Calculated properties

Within r²SCAN+D3(BJ), a 2D sheet of Bi5SbTe9 (Cm) (2 layers) (remark: doubtful) is found to have a VBM depth below vacuum of 5.02 eV.